Compound; Symmetry; System; Theory; Remark; Result
Hf2ZrS6; P-3m1; -; r2SCAN+rVV10; -; calculated lowest direct bandgap 1.733 eV
Au2Rb2I5Cl; Cm, no. 8; (100) in-plane biaxial strain of -3%, no out-of-plane cell relaxation; r²SCAN; -; "energy difference ΔE with respect to the unstrained lattice 9.736 meV/atom; average in-plane normal stress (+ tensile, − compressive) -1.414 GPa"
Sc2Ge2Te5; P-3m1, no. 164; biaxially strained by -0.75% in the (0001) plane; rev-vdW-DF2; -; "energy difference ΔE with respect to the unstrained lattice 0.920 meV/atom; average in-plane normal stress (+ tensile, − compressive) -0.654 GPa"
BiSbSeTe2; C2/m, no. 12; -; PET-OMAD-S+D3(BJ) (machine-learned potential); without LO-TO splitting; highest-frequency Γ mode without LO–TO splitting 163 cm-1
ordered Sn0.2Si0.3Ge0.5; R3m, no. 160; -; SevenNet-l3i5 (machine-learned potential); -; lowest zone-center optical phonon frequency (negative if imaginary) 30.73 cm-1
Ti6SeS5; P-6m2, no. 187; -; PBEsol; -; electronic DOS in a window of about ±0.4 eV centered on the Fermi energy 0.566 states/eV per atom
pyrochlore Ti2La2O7; -; +0.5% strain applied along the [110] axis; CHGNet 0.3.0 (machine-learned potential); -; "energy difference ΔE with respect to the unstrained lattice 0.171 meV/atom; σ (uniaxial, tension positive) 0.837 GPa"
VCa2GeO6; P4/mmm, no. 123; -; PBE; -; net magnetization 0.10 μB per atom
ordered AlP0.2As0.8; R3m, no. 160; (0001) in-plane biaxial strain of +1%, no out-of-plane cell relaxation; PBEsol; -; conduction-band effective mass 0.32 m0
Ni6V7C8; P6/m, no. 175; -; PBE; -; "length of lattice vector a 9.188 Å; c-axis lattice parameter 2.830 Å"
In4SbAs3; P-43m; +2% biaxial strain in the (001) plane; PBEsol; -; "calculated density 5.566 g cm⁻³; average nearest-neighbour interatomic distance 2.679 Å; distance from arsenic to the closest atom in its first coordination shell 2.664 Å; largest As–ligand distance in the first coordination shell 2.667 Å; lattice strain Δd/d0 of the (001) planes -2.344 %"
GaSbBr6; -; sheet, +3% equibiaxial in-plane strain; HSE06@PBE; -; conduction band minimum below the vacuum level 4.33 eV
BiMg2Br; R3m, no. 160; -; PBE+D3(BJ); -; volume 32.4 Å3/atom
MoW3S7Te; -; sheet, -1.2% equibiaxial in-plane strain; PW91; -; calculated lowest direct bandgap 1.714 eV
FeRuBi2O6; C2/m, no. 12; under an applied pressure of 1.5 GPa; PBEsol; -; net magnetization 0.45 μB per atom
ordered Sn0.375Si0.625; Cmm2, no. 35; -; r²SCAN; -; volume 25.1 Å3/atom